Calculated properties

| crystal | space group | system | method | remark | result |
|---|---|---|---|---|---|
| MnSn2O2Cl2 | C2/m | sheet, 1 layer | DFT-HSE06 | not the ground state | net magnetic moment 0.71 μB/atom |
| ordered Ta₀.₅Nb₀.₅Ru₃ | P4/mmm | - | DFT-HSE06 | - | calculated band gap 0.00 eV |
| NaAg3ZrS4 | P-43m | - | MACE-MPA-0 (machine-learned potential) | - | volume 26.1 Å³/atom |
| Rh₅NiIn₆ | P2/m | - | optB88-vdW | - | density of states within about 0.4 eV of the Fermi level 0.438 states/eV per atom |
| ZrMn4In | F-43m | W substituting for Zr, 1 in 4 | PBEsol+DMFT | - | largest lasting moment of a d shell in the paramagnet 2.408 μB; largest instantaneous moment of a d shell 2.970 μB |
| Hg₂Zn₃CdS₂Se₄ | P1 | - | DFT-r2SCAN | - | volume 24.6 Å³/atom |
| RhPt₈Al₂ | C2/m | (001) surface, slab thickness = 11.8 Å | DFT-HSE06 | - | calculated band gap 0.00 eV |
| Rb₂TeBr₆ | I4/m | (101) surface, slab thickness = 18.6 Å | DFT-r2SCAN | - | surface energy 0.07 J/m2 |
| HfTi3Zr4O4 | P3m1 | - | DFT-PBEsol | - | calculated band gap 0.00 eV |
| InCu5Ga2 | I4/mmm | - | mBEEF | - | density of states within about 0.4 eV of the Fermi level 0.224 states/eV per atom |
| MnNi₃ | P6₃/mmc | Cd replacing Mn (CdMn), substitution level 1/6 | AM05 | doubtful: it includes the strain energy of another functional's geometry | substitution energy 0.81 eV |
| CrPt₆Au | P4/mmm | Ga replacing Pt (GaPt) (next to 4 Au and 8 Pt), substitution level 1/24 | r²SCAN+rVV10 | doubtful | net spin moment of the cell 10.43 μB |
| CoPt2Cu | P4/mmm | (110) surface, 5.7 Å film | DFT-r2SCAN | - | surface energy 2.11 J/m2 |
| VWIr₂ | P4/mmm | neutral Ir-on-vanadium antisite defect (Ir_V), simulation box of 32 atoms | rMS-RPBEl | - | density of states within about 0.4 eV of the Fermi level 0.677 states/eV per atom |
| Nb₂MoVS₈ | Pmm2 | - | OFR2 | - | density of states within about 0.4 eV of the Fermi level 0.423 states/eV per atom; spin polarisation near the Fermi level -15.69 %; largest spin moment on one atom 1.142 μB |
| ordered AlAs₀.₂Sb₀.₈ | Imm2 | - | TASK | - | calculated widest gap near the Fermi level 1.860 eV; calculated gap between filled and empty levels 1.860 eV |
| YTi₂Ir₂ | - | thin film exposing the (100) face, thickness: approx. 8 Å, indexing: ordered cell | DFT-HSE06 | - | calculated band gap 0.00 eV |
| Zr4CoNi | Cmme | - | DFT-r2SCAN | - | density 7.313 g/cm³; mean distance to the nearest neighbour 2.699 Å; lattice constant a 5.390 Å; lattice constant b 9.026 Å; lattice constant c 9.008 Å; mean distance from Zr to its 15 nearest neighbours 3.152 Å |
| Pt₃In₂Sb | Cmcm | (010) surface, slab thickness = 7.1 Å | DFT-r2SCAN | - | density of states within about 0.2 eV of the Fermi level 0.311 states/eV per atom |
| TlO₄Br | Pnma | - | DD-r²SCANH | - | calculated widest gap near the Fermi level 5.978 eV; calculated gap between filled and empty levels 5.978 eV |
| Ti₅Se₄ | I4/m | Fe replacing Ti (FeTi) (12-fold site), substitution level 1/15 | DFT-r2SCAN | - | density of states within about 0.4 eV of the Fermi level 0.668 states/eV per atom; spin polarisation near the Fermi level -1.25 %; net spin moment of the cell 1.717 μB; largest spin moment on one atom 2.646 μB |
| LaRhPdSbAs | P4/nmm | neutral Rh vacancy, 30-atom cell | DFT-HSE06 | - | density of states within about 0.4 eV of the Fermi level 0.322 states/eV per atom |
| Pt₃Cu₄ | R3 | - | DFT-r2SCAN | - | lattice constant a 7.018 Å; lattice constant c 6.562 Å |
| V₈Au | I4/mmm | (110) surface, slab thickness = 6.3 Å | HISS | - | calculated band gap 0.00 eV |